Simulation summary

## TiSe2 [P63mc], +1.6% biaxial strain in the (0001) plane, other dimensions held
r²SCAN+D3(BJ) results
frequency of the lowest Γ-point optical mode (negative values denote imaginary frequencies): 20.73 1/cm

## RhPtZnCd [Pmmm]
BLYP results
heat of formation: -0.3 eV atom⁻¹